Calculated properties

r2SCAN run on CoCrAs2S2 (P21) finished: maximum local magnetic moment = 2.77 μB, volume magnetization μ0M = 0.37 T, energy by which FM order is favored over the best competing order = 7.9 meV per magnetic atom
PBEsol+U run on orthorhombic Al2VO6H3 (No. 19) finished: low-frequency dielectric constant = 11.9
PBE run on orthorhombic LaTaO6Te (No. 36), spin polarization neglected finished: formation enthalpy = -2.47 eV atom⁻¹
r2SCAN run on rhombohedral silver yttrium sulfide AgYS2 (No. 166) finished: formation enthalpy = -1.53 eV atom⁻¹